CaCuSn in Imm2, no. 44, r2SCAN structure, axes a < c < b by r2SCAN + Boltzmann transport with a constant mean free path (remark: not checked against measurements) => orbital magnetoresistance with the field perpendicular to the current (three-axis average, field × mean free path = 100 T nm) 2.9 %, orbital magnetoresistance with the field perpendicular to the current (three-axis average, field × mean free path = 1000 T nm) 89 %, orbital Δρ∥/ρ0 averaged over three axes at Bℓ = 100 T·nm 1.3 %, orbital Δρ∥/ρ0 averaged over three axes at Bℓ = 1000 T·nm 26 %